Computed values

r²SCAN+U+rVV10 gives Rb2MnCl4F2 in I4/mmm, No. 139 a hole mass (in the ab plane) of 0.95 m_e.
r²SCAN+rVV10 predicts that C9H10N2 in P21 has a hole mass (along c) of 2.1 m_e and a hole mass (along b) of 3.3 m_e.
r2SCAN gives potassium hydroxide (KOH) in Cmc2_1, No. 36 a hole mass (along a) of 1.5 m_e and a hole mass (along c) of 2.7 m_e.
r2SCAN predicts that the Zr-Ti-Rh-Bi compound ZrTiRh2Bi2 in Pm, No. 6 has a hole mass (at 3° from a) of 0.68 m_e, a hole mass (at 3° from the normal to the ab plane) of 0.73 m_e and a hole mass (along b) of 0.76 m_e.
r²SCAN+rVV10 predicts that Cs4NdPm3Se8 in R-3m has a hole mass (in the ab plane) of 0.55 m_e and a hole mass (along c) of 3.4 m_e.
r²SCAN+rVV10 predicts that SbCNS3F6 in P-1 has a hole mass (at 31° from the normal to the bc plane) of 6.9 m_e and a hole mass (at 7° from [10−1]) of 20 m_e.
r²SCAN+rVV10 gives ZrSn2F8 (zirconium tin fluoride) in C2/m, No. 12 a hole mass (at 25° from c) of 3.1 m_e, a hole mass (along b) of 4.0 m_e and a hole mass (at 25° from [101]) of 4.6 m_e.
r²SCAN+rVV10 gives KLiUTe3 (potassium lithium uranium telluride) in Cmcm, No. 63 a hole mass (along a) of 1.1 m_e, a hole mass (along c) of 1.5 m_e and a hole mass (along b) of 3.0 m_e.
r²SCAN+rVV10 gives Ru2Re(NH3)10Cl10 in C2/m, No. 12 a hole mass (along b) of 16 m_e and a hole mass (at 15° from the normal to the ab plane) of 21 m_e.
r²SCAN+rVV10 gives Cs5TaO4Cl2 in Amm2 a hole mass (along a) of 3.6 m_e, a hole mass (along b) of 25 m_e and a hole mass (along c) of 25 m_e.
r²SCAN+rVV10 predicts that Rb2HoTmS4 (rubidium holmium thulium sulfide) in P2/m, No. 10 has a hole mass (along b) of 0.62 m_e, a hole mass (along a) of 0.62 m_e and a hole mass (normal to the ab plane) of 4.5 m_e.
r2SCAN gives indium phosphate (InPO4) in I-4, No. 82 a hole mass (in the ab plane) of 6.0 m_e and a hole mass (along c) of 11 m_e.
r²SCAN+rVV10 gives C18H24N6NiS4 in C2, No. 5 a hole mass (along a) of 33 m_e.
r²SCAN+U gives Cd2CoO4 (cadmium cobalt oxide) in P2_1/c, No. 14 a hole mass (at 25° from a) of 1.9 m_e, a hole mass (along b) of 3.6 m_e and a hole mass (at 4° from [101]) of 4.5 m_e.
r²SCAN+rVV10 gives C6H24N4O8 in P-1, No. 2 a hole mass (at 4° from b) of 12 m_e.
r2SCAN gives Na2CaCdAs2 (sodium calcium cadmium arsenide) in Pmc2_1, No. 26 a hole mass (along a) of 0.19 m_e, a hole mass (along c) of 1.4 m_e and a hole mass (along b) of 23 m_e.